Crystal & Case & Method & Remark & Result \\
\hline
Ru(0001) surface with a monolayer of hydrogen adsorbed at fcc hollow sites & N atom (in NH; bonded to H, and to 3 Ru of the surface) of reacted atomic N (turned into NH (with H from the slab, on Ru)), at a coverage of 0.99/nm² & PBEsol ΔSCF on r2SCAN+rVV10 geometries & other products may be lower & N 1s core-level binding energy relative to E_F (calibrated against one experimental peak) 397.75 eV \\
β-Si3N4(10-10) with 4.5 NH2 and 4.5 NH per nm² & N atom (in C6H18HfN3; bonded to 2 C and Hf; one of 3 alike) of the adsorbed product of the step N-H* + Hf(NMe2)4 → N-Hf(NMe2)3* + HNMe2, coverage 0.76 per nm² & HSE06 ΔSCF on r2SCAN+rVV10 geometries & its lab check passed, but had no case like this; the product may have lower forms & N 1s XPS binding energy referred to the vacuum level of the surface before adsorption and calibrated to a single measured peak 401.55 eV; N 1s relative binding energy (substrate line set to zero) 0.14 eV \\
amorphous SiO2 with 4.1 OH per nm² & N atom (in C8H25N4Sn; bonded to 2 C and Sn; one of 2 alike) of reacted Sn(NMe2)4 (turned into C8H25N4Sn (with H from the slab, on O)), coverage 0.69 per nm² & HSE06 ΔSCF on r2SCAN+rVV10 geometries & its lab check passed, but had no case like this; one small patch, and a learned potential made the glass; the surface is metastable, as it has a lower form; other products may be lower & N 1s XPS binding energy referred to the vacuum level of the surface before adsorption and calibrated to a single measured peak 403.29 eV \\
bare Ir(111) surface & N atom (bonded to 2 C and Sn, and to Ir of the surface; one of 2 alike) of intact adsorbed Sn(NMe2)4, at a coverage of 0.98/nm² & r2SCAN ΔSCF on r2SCAN+rVV10 geometries & its lab check passed, but had no case like this; partly dissociated, with a bond stretched by over 18%; at best metastable, as a reacted form is lower & N 1s core-level binding energy relative to E_F (calibrated against one experimental peak) 397.68 eV \\
non-crystalline InGaZnO4 carrying 6.9 OH per nm² of surface & N atom (in H8NSi3; bonded to 3 Si) of reacted trisilylamine (split into H8NSi3 (on O) and H (on Ga)), at a coverage of 0.86/nm² & HSE06 ΔSCF on r2SCAN+rVV10 geometries & its lab check passed, but had no case like this; one small patch, and a learned potential made the glass; the surface is metastable, as it has a lower form; other products may be lower & N 1s XPS binding energy referred to the vacuum level of the surface before adsorption and calibrated to a single measured peak 402.69 eV \\
gaseous nitrous oxide (N2O) & N atom (bonded to N), isolated molecule & r2SCAN ΔSCF on r2SCAN+rVV10 geometries & - & N 1s BE (vs. E_vac, one-point calibration to experiment) 408.52 eV; N 1s BE shift from N with 3 bonded H neighbors in NH3 vapor 3.00 eV; initial-state part of BE(N 1s) − BE(1s of N bonded to 3 H in NH3 gas) 3.11 eV; final-state contribution to the N 1s core-level shift relative to N bonded to 3 H in gas-phase NH3 -0.11 eV \\
amorphous Al2O3 capacitor with TiN(001) electrodes and 5.2 excess O atoms per nm² & N atom (bonded to 5 Ti at 2.07 to 2.20 Å; in the electrode's outer plane) in a stack & r2SCAN ΔSCF & atoms' shifts narrowly missed their lab check; one small model of the interface; the stack has a lower, rebuilt form & N 1s core-level binding energy referenced to E_F and calibrated against one experimental peak 396.43 eV; N 1s core-level shift relative to the mean binding energy inside the electrode -0.86 eV \\
GaAs(110) (clean surface) & N atom (bonded to 2 C, and to Ga of the surface) of intact adsorbed pyridine, at a coverage of 0.74/nm² & HSE06 ΔSCF on r2SCAN+rVV10 geometries & its lab check passed, but had no case like this; less sure, as electrons probably drifted into a level that the hole pulls down & N 1s XPS binding energy referred to the vacuum level of the surface before adsorption and calibrated to a single measured peak 404.92 eV \\
gaseous (tert-butylimido)tris(diethylamido)niobium (Nb(NtBu)(NEt2)3) & N atom (bonded to C and Nb), isolated molecule & PBEsol ΔSCF on r2SCAN+rVV10 geometries & its lab check passed, but lacked some of these elements & N 1s BE (vs. E_vac, one-point calibration to experiment) 401.84 eV; N 1s BE shift from N with 3 bonded H neighbors in NH3 vapor -3.68 eV \\
amorphous HfO2 between TiN(001) electrodes & mean line of the regular N atoms inside the electrode in a stack & LAK ΔSCF on r2SCAN geometries & one small model of the interface; the stack has a lower, rebuilt form & N 1s core-level binding energy referenced to E_F and calibrated against one experimental peak 397.06 eV \\
bare Mo(110) surface & N atom (bonded to H and 2 C, and to Mo of the surface) of intact adsorbed pyrrole, at a coverage of 0.89/nm² & r2SCAN ΔSCF on r2SCAN+rVV10 geometries & its lab check passed, but had no case like this & N 1s core-level binding energy relative to E_F (calibrated against one experimental peak) 399.78 eV \\
Si-terminated bare CoSi2(111) surface (outermost trilayer Si-Co-Si) & N atom (bonded to 2 H and C, and to Si of the surface) of intact adsorbed aniline, at a coverage of 0.91/nm² & RPBE ΔSCF on r2SCAN+rVV10 geometries & its lab check passed, but had no case like this & N 1s core-level binding energy relative to E_F (calibrated against one experimental peak) 400.96 eV \\
nitrided SiO2 on Si(110) & N atom (bonded to 1 H at 1.01 Å and 2 Si at 1.69 to 1.71 Å; 0.3 Å into the amorphous SiO2 from the interface) in a stack & PBEsol ΔSCF on HSE06 geometries & atoms' shifts narrowly missed their lab check; one small model of the interface & E_B(N 1s) relative to the Si VBM, calibrated with one experimental line 397.32 eV \\
bare Rh(111) & N atom (bonded to 2 C and Zr, and to Rh of the surface; one of 3 alike) of intact adsorbed ZrCp(NMe2)3, coverage 1.01 per nm² & PBEsol ΔSCF on r2SCAN+rVV10 geometries & its lab check passed, but had no case like this & N 1s core-level binding energy relative to E_F (calibrated against one experimental peak) 398.86 eV \\
non-crystalline HfO2 layer over a non-crystalline InGaZn4O7 underlayer & added N atom (bonded to 1 N at 1.51 Å, 1 Ga at 1.86 Å, 1 Zn at 1.99 Å and 1 Hf at 2.09 Å; 0.5 Å into the amorphous InGaZn4O7 from the interface) at an O vacancy with 2 N in place of 2 O beside it (charge +2; 0.8 Å into the amorphous InGaZn4O7 from the interface) in a stack & r2SCAN ΔSCF on HSE06 geometries & atoms' shifts narrowly missed their lab check; one small model of the interface; includes a wider rearrangement of the stack; atoms move off their sites & E_B(N 1s) with respect to the VBM of a-InGaZn4O7, calibrated with a single experimental peak 396.22 eV \\
amorphous SiO2 capacitor with TaN(001) electrodes and 4.0 excess O atoms per nm² & N atom (bonded to 6 Ta at 1.98 to 2.79 Å; 1.6 Å into the electrode from the electrode's outer plane) in a stack & PBEsol ΔSCF on r2SCAN geometries & atoms' shifts narrowly missed their lab check; one small model of the interface & N 1s core-level binding energy referenced to E_F and calibrated against one experimental peak 397.85 eV; N 1s core-level shift relative to the mean binding energy inside the electrode -0.47 eV; N 1s core-level shift in the initial-state approximation, referenced to the mean line inside the electrode -0.62 eV; final-state contribution to the N 1s core-level shift relative to the mean line inside the electrode 0.15 eV \\
clean C54 TiSi2(001) surface & N atom (in C12H29N3Ta; bonded to 2 C and Ta, and to Ti of the surface) of reacted Ta(NtBu)(NEt2)3 (split into C12H29N3Ta (on Si and Ti) and C4H10N (on Si and Ti)), at a coverage of 0.64/nm² & RPBE ΔSCF on r2SCAN+rVV10 geometries & its lab check passed, but had no case like this; the thin slab distorts; the surface is metastable, as it has a lower form; other products may be lower & N 1s core-level binding energy relative to E_F (calibrated against one experimental peak) 398.46 eV \\
bare NiSi(010), in the setting Pnma, whose b is the shortest axis & N atom (bonded to 2 Si and 2 Ni of the surface) of reacted NF3 (split into N (on Ni and Si) and 3 × F (on Si)), coverage 0.89 per nm² & RPBE ΔSCF on r2SCAN+rVV10 geometries & its lab check passed, but had no case like this; the thin slab distorts; the surface is metastable, as it has a lower form; other products may be lower & N 1s core-level binding energy relative to E_F (calibrated against one experimental peak) 396.86 eV \\
amorphous Al2O3 on amorphous InGaZnO4 & added N atom (bonded to 1 H at 1.01 Å, 1 Al at 1.82 Å, 1 Ga at 1.98 Å and 1 In at 2.21 Å; 0.7 Å into the amorphous InGaZnO4 from the interface) at an O vacancy with added NH (charge 0; 1.2 Å into the amorphous InGaZnO4 from the interface) in a stack & r2SCAN ΔSCF on HSE06 geometries & atoms' shifts narrowly missed their lab check; one small model of the interface & E_B(N 1s) with respect to the VBM of a-InGaZnO4, calibrated with a single experimental peak 395.33 eV \\
bare Cu(111) surface & N atom (in FN; bonded to F, and to 3 Cu of the surface) of reacted NF3 (split into FN (on Cu) and 2 × F (on Cu)), at a coverage of 1.14/nm² & RPBE ΔSCF on r2SCAN+rVV10 geometries & its lab check passed, but had no case like this; other products may be lower & N 1s core-level binding energy relative to E_F (calibrated against one experimental peak) 397.99 eV \\
GaN(10-10) (clean surface) & surface N atom (bonded to 3 Ga, and to Hf of the adsorbate; 0.2 Å above the adsorbate-free surface's top heavy atom) beside the adsorbed product of the step Hf(NMe2)4 → Hf(NMe2)3* + NMe2*, at a coverage of 1.01/nm² & HSE06 ΔSCF on r2SCAN+rVV10 geometries & its lab check passed, but had no case like this; the product may have lower forms & N 1s XPS binding energy referred to the vacuum level of the surface before adsorption and calibrated to a single measured peak 402.04 eV; N 1s relative binding energy (substrate line set to zero) 0.25 eV \\
NH2/NH3-terminated AlN(0001) (3:1, one adsorbate on each top Al atom) & surface N atom (bonded to 2 H and Al, and to Hf of the adsorbate; donating 2 H bonds to N; 0.1 Å below the adsorbate-free surface's top heavy atom; one of 3 alike) beside intact adsorbed HfCl4, at a coverage of 1.00/nm² & r2SCAN ΔSCF on r2SCAN+rVV10 geometries & its lab check passed, but had no case like this; the slab has an unscreened polarization field; the slab's own field lowers the top's lines by roughly 0.55 eV against the substrate's & N 1s XPS binding energy referred to the vacuum level of the surface before adsorption and calibrated to a single measured peak 401.83 eV; N 1s relative binding energy (substrate line set to zero) 1.13 eV; initial-state term of ΔE_B(N 1s) relative to the substrate line 0.36 eV \\
bare TiN(100) & N atom (bonded to 2 H and N, and to Ti of the surface; one of 2 alike) of intact adsorbed N2H4, coverage 0.86 per nm² & r2SCAN ΔSCF on r2SCAN+rVV10 geometries & its lab check passed, but had no case like this & N 1s core-level binding energy relative to E_F (calibrated against one experimental peak) 401.61 eV; N 1s relative binding energy (substrate line set to zero) 4.39 eV; initial-state term of ΔE_B(N 1s) relative to the substrate line 2.98 eV; final-state contribution to the N 1s core-level shift relative to the substrate peak 1.41 eV \\
bare monoclinic HfO2(-111) & N atom (in C9H17HfN2; bonded to 2 C and Hf, and to Hf of the surface; one of 2 alike) of the adsorbed product of the step HfCp(NMe2)3 → Hf(C5H5)(NMe2)2* + NMe2*, coverage 0.76 per nm² & r2SCAN ΔSCF on r2SCAN+rVV10 geometries & its lab check passed, but had no case like this; the product may have lower forms & N 1s XPS binding energy referred to the vacuum level of the surface before adsorption and calibrated to a single measured peak 403.32 eV \\